Calculations on Ba incorporated on the Al sublattice in AlN with HSE06 yield a dNN(Ba–N) at q = -1 of 2.39 angstrom and a Δr(Ba) from the lattice site, q = -1 of 0.13 angstrom.